Simulation summary

When rock-salt NpN is calculated with LDA, the compression modulus is 224 GPa.